Simulation summary

When HfTi7N4 (Imm2, no. 44) is calculated with PBEsol, the electronic density of states near the Fermi level (within about 0.4 eV) is 0.500 states/eV per atom, the VRH shear modulus G is 120.4 GPa, the E_VRH is 304.5 GPa, the VRH Poisson's ratio is 0.264, the aggregate compressional wave velocity VP is 7.699 km s⁻¹ and the vt (polycrystal) is 4.358 km s⁻¹.
We ran PBEsol on Ta7Nb7V7C12P2 (R3, no. 146) (dopants far apart) and found that its electronic density of states near the Fermi level (within about 0.4 eV) is 0.489 states/eV per atom.
We ran SCAN+rVV10 on La6CN2O3 (C2/m, no. 12) and found that its electronic density of states near the Fermi level (within about 0.4 eV) is 0.238 states/eV per atom.
When a Cd(Pd) center (next to 7 Au, 3 Cu and 2 Pd) in Pd2Au2Cu (C2/m, no. 12) (8.33% Cd doping) is calculated with HSE03, the electronic density of states near the Fermi level (within about 0.4 eV) is 0.286 states/eV per atom.
When an Al(Pt) center in MgHfPtZn (F-43m, no. 216) (12.5% Al doping) is calculated with HSE06, the electronic density of states near the Fermi level (within about 0.4 eV) is 0.273 states/eV per atom.
When MnPt4Zn3 (Pmmm, no. 47) is calculated with PBEsol, the electronic density of states near the Fermi level (within about 0.4 eV) is 0.290 states/eV per atom, the DOS spin polarization near EF is -0.32 %, the VRH shear modulus G is 76.16 GPa, the E_VRH is 202.8 GPa, the highest zone-center phonon frequency of the computed cell is 229.1 1/cm and the maximum spin magnetic moment on a single atom is 3.840 Bohr magnetons.
We ran HSE06 on W substituting for Zr in ZrTi2NiSi4 (Pm) (1 in 4) (remark: doubtful: the average over energy may be far from the value at the Fermi level itself, and can even change the other way) and found that its electronic density of states near the Fermi level (within about 0.4 eV) is 0.384 states/eV per atom.
When BaCuF6 (R-3m, no. 166) is calculated with r2SCAN, the electronic density of states near the Fermi level (within about 0.4 eV) is 0.348 states/eV per atom, the DOS spin polarization near EF is 88.24 % and the maximum spin magnetic moment on a single atom is 0.607 Bohr magnetons.
We ran r2SCAN on a Si(Pd) center in PdIn (Pm-3m, no. 221) (substitution level 1/16) and found that its electronic density of states near the Fermi level (within about 0.4 eV) is 0.318 states/eV per atom.
We ran TM on Pb substituting for Al (next to 3 Al, 12 Fe and 1 Nb) in NbFe8Al3 (P3m1) (1 in 9) and found that its electronic density of states near the Fermi level (within about 0.4 eV) is 0.803 states/eV per atom, its DOS spin polarization near EF is -1.09 %, its M_tot per cell is 44.04 Bohr magnetons and its maximum spin magnetic moment on a single atom is 2.088 Bohr magnetons.
When a neutral V(Zr) center in ScZrRuAg (P4mm, no. 99) (32-atom supercell) is calculated with PBEsol, the electronic density of states near the Fermi level (within about 0.4 eV) is 0.690 states/eV per atom.
When a neutral V(Ta) center (12-fold site) in Ta7Ir (Pm-3, no. 200) (32-atom supercell) is calculated with r2SCAN+SOC, the electronic density of states near the Fermi level (within about 0.4 eV) is 0.784 states/eV per atom.
When Sc10SbAs7Se2 (Pm, no. 6) is calculated with LDA, the electronic density of states near the Fermi level (within about 0.4 eV) is 0.289 states/eV per atom.
We ran OFR2 on Si substituting for Ga in Ta5Ga2C3 (R-3m) (1 in 8) and found that its electronic density of states near the Fermi level (within about 0.4 eV) is 0.294 states/eV per atom.
We ran LDA on a Ta(Ge) center in Ni2Ge (P63/mmc, no. 194) (25% Ta doping) and found that its electronic density of states near the Fermi level (within about 0.4 eV) is 0.624 states/eV per atom.
We ran HSE06 on La6Au3Cd2Cu10Sn9 (C2) (middle pair) and found that its electronic density of states near the Fermi level (within about 0.4 eV) is 0.335 states/eV per atom.
When a neutral V(Te) center (next to 3 Ta) in ZrTaS2Te2 (P3m1, no. 156) (24-atom supercell) is calculated with r2SCAN, the electronic density of states near the Fermi level (within about 0.4 eV) is 0.354 states/eV per atom.
When Re substituting for Si (site 2 of 2) in Pd2Si (P-62m) (5.56% Re) is calculated with mBEEF, the electronic density of states near the Fermi level (within about 0.4 eV) is 0.252 states/eV per atom.
We ran HSE06 on a Co(Cu) center in Pt3Cu2Al10 (I4/mmm, no. 139) (substitution level 1/4) and found that its electronic density of states near the Fermi level (within about 0.4 eV) is 0.335 states/eV per atom.
When a W(Sc) center (8-fold site) in Sc5Ge3 (P63/mcm, no. 193) (substitution level 1/20) is calculated with HSE06, the electronic density of states near the Fermi level (within about 0.4 eV) is 0.376 states/eV per atom.
We ran MS-PBEl on Hf2Pd2Te7Cl (Cm, no. 8) (dopants far apart) and found that its electronic density of states near the Fermi level (within about 0.4 eV) is 0.391 states/eV per atom.
When a neutral Sb(i) center in MgLa2Ni3Sb4 (P-4m2, no. 115) (30-atom supercell) is calculated with HSE06, the electronic density of states near the Fermi level (within about 0.4 eV) is 0.314 states/eV per atom.
We ran BEEF-vdW on bismuth at the aluminum position (site 1 of 2) in D022 tantalum trialuminide (1 out of 27) and found that its electronic density of states near the Fermi level (within about 0.4 eV) is 0.287 states/eV per atom.
When TiPtCu2 (P21/m, no. 11) is calculated with HSE06, the electronic density of states near the Fermi level (within about 0.4 eV) is 0.385 states/eV per atom.